Simulation summary

H interstitial near the amorphous Al2O3/monolayer WSe2 interface, 4.8 Å from interface 1 in a-Al2O3, bonded to 1 O for q = +1 and to 2 Al for q = -1 by TASK (remark: one site in one model; shallow levels aren't counted; includes a wider rearrangement of the stack; its depth differs with its charge) → stable charge state with the Fermi level at the VBM of monolayer WSe2 1 e, energetically most favourable defect charge with the Fermi level at the CB edge of a single WSe2 layer -1 e